Formula & Case & Method & ⁷⁵As nuclear quadrupole coupling constant [MHz] & Atomic spin population (Voronoi partitioning) [electrons] \\
\hline
cubic gallium(III) arsenide & Ga antisite on the As site neighboring a Te substitutional on As, charge 0, spin 1/2, about Cs symmetry, nucleus: As with 4 Ga at 2.43 to 2.49 Å, 3.96 Å from the atom with the most spin, mean of 2 alike & r²SCAN on HSE06 geometries & -21.2 & 0.028 \\